DFT results

1. BaSr2Zr3O9 (P-3m1): rigid-ion Morse (force field) bulk modulus K 181 GPa
2. CdMgSn2O6 (R3): PBE bulk modulus K 131 GPa